Computed values

formula & space group & case & functional & peak τ-scaled power factor σS²/τ at 300 K under the constraint abs(S) ≥ 100 μV K⁻¹ [×10¹⁰ W/(m K² s)] \\
\hline
InGa3N4 & Cm & holes & r²SCAN + spin-orbit coupling & 8.0 \\